Computed values

With DFT (PBEsol), we obtain for InAl5P3As3 (P3m1) a ΔHf of -0.26 eV/atom. Calculations on monoclinic CrMo2C2 (No. 12) with DFT (r2SCAN) yield an aggregate compressional wave velocity VP of 7.243 km/s, a polycrystalline shear wave velocity of 3.903 km/s and a ΘD (elastic) of 581.6 K.